formula  system  method  remark  energy of the highest filled state with respect to the polar Pca2_1 phase's, with the anions as the alignment reference [eV]  E_CBM − E_CBM(polar Pca21 phase), aligned at the anions [eV]
Yb-doped antipolar orthorhombic Pbca Hf0.5Zr0.5O2 with 12.5% Yb on the cation sites and 3.12% charge-compensating O vacancies on the O sites  zero stress, one Hf14Zr14Yb4O62 special quasirandom structure (SQS)  HSE06 on r2SCAN+rVV10 geometries  not checked against measurements; 4f levels left out  -0.09  -0.09